Simulation summary

* clean Ru(0001), surface Ru atom (bonded to 9 Ru, and to O of the adsorbate; 0.1 Å above the adsorbate-free surface's top heavy atom) beside the adsorbed product of the step MoOCl4 → MoOCl3* + Cl*, surface concentration Γ = 0.99 nm⁻²: r²SCAN ΔSCF on r²SCAN+rVV10 geometries (remark: its lab check passed, but had no case like this; the product may have lower forms) binding energy of the Ru 3d5/2 photoemission line (zero at the Fermi level, calibrated using one measured line) 279.92 eV, binding energy offset of the ruthenium 3d5/2 photoemission peak from the substrate's own peak -0.07 eV, initial-state contribution to the substrate-referenced ruthenium 3d5/2 binding-energy shift -0.02 eV, Ru 3d5/2 core-level shift from the substrate line (final-state part only) -0.05 eV
* bare RuAl(110), surface Ru atom (bonded to 6 Al and 4 Ru, and to C of the adsorbate; 0.1 Å above the adsorbate-free surface's top heavy atom) beside reacted GaMe3 (split into CH3Ga (on Ru), CH3 (on Ru) and CH3 (on Al and Ru)), coverage 1.00 per nm²: RPBE ΔSCF on r²SCAN+rVV10 geometries (remark: its lab check passed, but had no case like this; its calibration, in a metal, may not carry over; other products may be lower) binding energy of the Ru 3d5/2 photoemission line (zero at the Fermi level, calibrated using one measured line) 278.82 eV